## C_i near the SiO$_{2}$/4H-SiC interface on the polar c-plane faces, 2.1 Å into the amorphous SiO2 from interface 1, the Si face, (0001), of 4H-SiC against SiO2, bonded to 1 O at charge +2, bonded to 1 H + 1 O + 1 Si at charge -1
TASK results
remark: one site in one model; a metastable level in HSE06; its rebonding leaves an atom further out short of a bond; the defect moves or rebonds away from this site; its depth differs with its charge; the same calculation in HSE06 missed its lab check
transition level above valence band of 4H-SiC (+2/+1): 1.35 eV

## C vacancy near the Al$_{2}$O$_{3}$/4H-SiC(0001) interface, 1.4 Å into the 4H-SiC from interface 1, the Si face, (0001), of 4H-SiC against Al2O3, at a site bonded to 4 Si
r2SCAN results
remark: one site in one model; a metastable level in HSE06; the same calculation in HSE06 missed its lab check
transition level above valence band of 4H-SiC (-1/-2): 2.34 eV